1. HgAg2SiO4 (space group Fmm2): HSE06 + spin-orbit coupling intrinsic Seebeck coefficient along the a axis at 600 K -558 μV K⁻¹, intrinsic Seebeck coefficient along the a axis at 900 K -418 μV K⁻¹, thermopower S (undoped, b direction, 600 K) -669 μV K⁻¹, thermopower S (undoped, b direction, 900 K) -476 μV K⁻¹, intrinsic c-axis thermopower at 600 K -777 μV K⁻¹, intrinsic c-axis thermopower at 900 K -570 μV K⁻¹
2. Ba2SiS4 (barium thiosilicate) (space group Pnma), negative charge carriers (e⁻): HSE06 + spin-orbit coupling Seebeck coefficient (1e+18 cm⁻³ doping, 900 K) -680 μV K⁻¹, Seebeck coefficient (1e+19 cm⁻³ doping, 900 K) -482 μV K⁻¹, Seebeck coefficient (1e+20 cm⁻³ doping, 900 K) -287 μV K⁻¹, Seebeck coefficient (1e+21 cm⁻³ doping, 900 K) -120 μV K⁻¹